DFT results

| crystal | symmetry | case | method | remark | result |
|---|---|---|---|---|---|
| ZrO2 (Pca2₁) doped with Ce at 6.25% of the cation sublattice | - | (001)-oriented film, ε = 0% (biaxial), one Zr30Ce2O64 special quasirandom structure, monodomain, x1 along the long cell axis, x3 along P referenced to fluorite | r²SCAN+rVV10 | not checked against measurements | C44 85 GPa; C55 84 GPa; C66 119 GPa |
| amorphous SiO2 with 4.1 OH/nm² | - | reaction O-H* + Hf(NMe2)4 → O-Hf(NMe2)3* + HNMe2 (Hf(NMe2)4 = tetrakis(dimethylamido)hafnium) at a full inhibitor layer of acetic acid (bound by AcOH + OH* → C2H3O2* + H2O; 3.4 per nm²), surface cell area 1.45 nm² | HSE06-D3(BJ)//r²SCAN+rVV10 | not checked against measurements; from a constrained structure, not a true saddle; one patch of a glass that a learned potential made; the slab has a lower form | ETS − E(separated reactants) 0.30 eV; surface reaction barrier starting from the adsorbed state 1.27 eV |
| amorphous oxide with a metal composition of In:Ga:Zn = 1:3:2 | - | Ga atom (neighbours O at 1.80, 1.87 and 1.92 Å; nearest metal Ga at 2.95 Å; 1.87 Å from the defect) with the most spin in its sphere at an O vacancy (charge +1; the missing O was bonded to 1 In, 1 Ga and 1 Zn; nearest metals Zn at 1.7 Å, Ga at 1.9 Å, In at 2.6 Å, Ga at 3.0 Å and Ga at 3.0 Å) | LAK on r²SCAN geometries | a learned potential made the glass; this form is never the stable one in HSE06 | s-orbital spin population in the atom's PAW sphere 0.090 electrons; p-electron spin moment of the atom within its PAW sphere 0.098 electrons; d-orbital spin population in the atom's PAW sphere 0.008 electrons |
| first transition state in the aqueous cleavage of the Hf-O bond of Hf(OH)3-OSi(OH)3 (a cluster model of a silicate of Hf) by HF | - | 3 further explicit waters, etchant at 1 mol/L, a path on which the metal first binds the new group; at this point: Hf-F forms | B3LYP-D4/C-PCM | - | length of the Hf–O bond to the leaving group 2.005 Å; imaginary-mode frequency νi (magnitude) 79 1/cm; d(Hf–F) of the forming bond 3.099 Å; forming bond–leaving group bond angle 73 ° |
| isolated neutral Kr–Cs diatomic system | - | spin treatment: unrestricted, state: lowest found | scalar-relativistic r²SCAN | - | ⟨S²⟩(R = 3.5 Å) 0.75; ⟨S²⟩(R = 3.75 Å) 0.75 |
| α-PbO2-type TiO2 with 2 N for O and 1 O vacancy in 16 formula units | - | minimum-energy configuration among those examined, at zero applied stress | DFT (LDA) | the same calculation in r2SCAN+rVV10 missed its lab check; these methods wrongly put other TiO2 phases below rutile; the α-PbO2-type cell's phonons weren't tested | energy with the rutile phase taken as zero -11.9 meV per formula unit |
| Σ13 (52-70)[0001] symmetric tilt grain boundary in hcp Ru | - | - | DFT-PBEsol | the same calculation in r2SCAN missed its lab check | γGB 2.128 J m⁻² |
| near-interface N dangling bond back-bonded to two Si for Si2N2O on Si(001) | - | 4.6 Å deep in a-Si2N2O, measured from interface 1 | DFT-HSE06 | one site in one model; one charge is only metastable; this method missed its lab check | trap energy ET − EV for the 0/-1 transition, referenced to the Si valence band -0.29 eV |
| a shorted capacitor of tetragonal (P4mm) PbTiO3 (001) between Pt(001) electrodes | - | 13 cation planes thick, ending in PbO, fcc Pt strained to fit the film, abrupt single-domain model | RPBE on r²SCAN+rVV10 geometries | the same calculation in r2SCAN+rVV10 missed its lab check; includes any change in the interface's bonding | ΔφBn on switching P from pointing toward the electrode to pointing away from it 0.35 eV |
| InP | F-43m | under a constant hydrostatic pressure of 4 GPa, in shear on (111) along [11-2], other stresses relaxed, stress and strain counted from the hydrostatic state | DFT-r2SCAN | - | true (Cauchy) shear stress when sheared by 1.4% 0.36 GPa; true (Cauchy) shear stress when sheared by 3.5% 0.85 GPa; true (Cauchy) shear stress when sheared by 7% 1.57 GPa; true (Cauchy) shear stress when sheared by 10.5% 2.18 GPa; true (Cauchy) shear stress when sheared by 14% 2.68 GPa; true (Cauchy) shear stress when sheared by 17.5% 3.06 GPa |
| the gas-phase dissociative ionization e⁻ + RhBr4 → RhBr3 + Br⁺ + 2 e⁻ | - | - | CCSD(T)//ωB97X-D3(BJ) | not checked against measurements; a ground state's spin is unsure | thermochemical threshold at 0 K 13.30 eV |
| isolated neutral Rb–Tc diatomic system | - | spin treatment: unrestricted, state: lowest found | scalar-relativistic r²SCAN | - | net number of unpaired spins at a separation of 1.5 Å 2; net number of unpaired spins at a separation of 2 Å 2; net number of unpaired spins at a separation of 2.2 Å 4; net number of unpaired spins at a separation of 2.4 Å 4; net number of unpaired spins at a separation of 2.6 Å 4; net number of unpaired spins at a separation of 2.8 Å 4 |
| surface reaction Al(N(CH3)2)2Br(ads) → Al(N(CH3)2)2(ads) + Br(ads) on aluminum-terminated γ-TiAl(110) | - | - | optB88-vdW//rev-vdW-DF2 | the same calculation in rev-vdW-DF2 missed its lab check | Ea from the adsorbed reactant 0.33 eV; transition-state level on the energy profile, with the gas-phase reactant as zero -2.57 eV |
| clean C54-TiSi2(001) | - | In atom (bonded to 3 C, and to 2 Si of the surface) of intact adsorbed InMe3, surface coverage 0.64 nm⁻² | PBEsol ΔSCF on r²SCAN+rVV10 geometries | not checked against measurements; the thin slab distorts; the surface is metastable, as it has a lower form; at best metastable, as a reacted form is lower | core-level In 3d5/2 binding-energy shift (relative to In bonded to 3 C in gaseous InMe3, after adding the adsorbate-free surface's work function) -2.84 eV |
| the gas-phase dissociative electron attachment e⁻ + Ru(cod)(CO) → Ru(CO)⁻ + cod | - | cod: 1,5-cyclooctadiene | ωB97M-V//ωB97X-D3(BJ) | not checked against measurements | thermochemical threshold at 0 K 1.57 eV |
| adsorbate-free AlN(11-20) | - | reaction NH3(g) → NH2* + H* (dissociative adsorption; NH2 goes to the Al atom and H to the N atom) at two bonded surface atoms (bare Al and bare N), 1.07 nm² supercell | transition-state theory on RPBE//r²SCAN+rVV10 | r2SCAN+rVV10 missed its lab check on barriers | base-10 logarithm of the per-site rate (s⁻¹, per free site) of barrier crossing from the gas at 1 Torr and 1100 °C 3.1; base-10 logarithm of the per-site rate (s⁻¹, per free site) of barrier crossing from the gas at 1 Torr and 1350 °C 3.1; base-10 logarithm of the per-site rate (s⁻¹, per free site) of barrier crossing from the gas at 1 Torr and 1600 °C 3.2; log10 of the rate constant in s⁻¹ from the adsorbed state at 1100 °C 9.4; log10 of the rate constant in s⁻¹ from the adsorbed state at 1350 °C 10.1; log10 of the rate constant in s⁻¹ from the adsorbed state at 1600 °C 10.5 |
| layered hexagonal (held flat) Al0.75Sc0.25N with Ga on 8.33% of the cation sites | - | clamped to the wurtzite phase's (0001) plane at -1% biaxial strain, one quasi-random Al32Sc12Ga4N48 cell | r²SCAN+rVV10 | not checked against measurements | lattice constant a 3.191 Å; cell parameter c 4.565 Å |
| Hf3Te2 | I4/mmm | r2SCAN structure | DFT-HSE06 | without dispersion, so weakly bound layers or chains may lie too far apart | Fermi velocity averaged over the Fermi surface 6.09 ×10⁵ m/s |
| In2O3 with an amorphous structure | - | In atom (neighbours O at 2.09, 2.11, 2.16, 2.17 and 2.24 Å; nearest metal In at 3.06 Å; 2.25 Å from the defect) at an O vacancy (charge +1; the missing O was bonded to 4 In; nearest metals In at 2.0 Å, In at 2.3 Å, In at 2.4 Å, In at 2.8 Å and In at 4.0 Å) | DFT-r2SCAN | a learned potential made the glass; it may ionize in a larger cell; this form is never the stable one in HSE06 | s-orbital spin population in the atom's PAW sphere 0.009 electrons; p-electron spin moment of the atom within its PAW sphere 0.014 electrons; d-orbital spin population in the atom's PAW sphere 0.010 electrons |
| surface-bound CH2CHCH on (10-11)-oriented hexagonal MoSi2 with silicon termination | - | - | rev-vdW-DF2 | - | net adsorbate charge (Bader partitioning of the electron density) -1.29 e; adsorption-induced work function shift Δφ for a surface area of 1.07 nm² per adsorbate -0.51 eV; harmonic ν_max of the adsorbate 3012 1/cm |
| amorphous oxide of In and Zn in the atomic ratio 1:2 | - | O atom (bonded to 3 In and 1 Zn; 3.31 Å from the defect) at interstitial H (charge -1; as H on metal; nearest metals Zn at 1.7 Å, Zn at 1.7 Å, Zn at 1.8 Å, Zn at 2.8 Å and In at 3.2 Å) | DFT-r2SCAN | such values missed their lab check; a learned potential made the glass; it may ionize in a larger cell; usually not the lowest form at this charge | oxygen-17 quadrupolar coupling C_Q 2.24 MHz; asymmetry parameter of the nuclear quadrupole interaction 0.86 |
| V_Ge near the interface of a pseudomorphic Si0.5Ge0.5 epilayer on Si(001) | - | 0.7 Å from interface 1 on the Si0.5Ge0.5 side, at a site with 1 Ge and 3 Si nearest neighbours | TASK | one site in one model; a nearby site is lower; a lower state of another sort isn't counted; includes a wider rearrangement of the stack; the same calculation in HSE06 missed its lab check | defect effective U parameter centered on charge state -1 -0.04 eV |
| Mo(100) surface carrying 7.6 adsorbed chlorine atoms per nm², with no termination before adsorption | - | 0.79 nm² supercell | r²SCAN+rVV10 | r2SCAN+rVV10's magnetism here may be an artefact | average Bader charge, before surface modification, on surface Mo atoms that receive 1 added Cl -0.10 e; ⟨q_Bader⟩ after modification, surface Mo coordinated by 1 added Cl 0.29 e; avg. Mo-Mo back bond length, surface before modification, intact bonds, surface Mo with 1 added Cl 2.713 Å; average backbond length to Mo after the modification for surface Mo bound to 1 of the added Cl (intact backbonds only) 2.842 Å |
| amorphous In-Zn oxide (In:Zn = 1:3) | - | O atom (bonded to 2 In and 1 Zn at 1.95 to 2.13 Å), defect-free, quenched sample 3 | DFT-r2SCAN | such values missed their lab check; a learned potential made the glass | oxygen-17 quadrupolar coupling C_Q -3.36 MHz; asymmetry parameter of the nuclear quadrupole interaction 0.78 |